## ScBN₂ (space group P2/m, no. 10)
DFT (r2SCAN) results
mean distance from the B site to its 6 nearest neighbours: 1.950 Å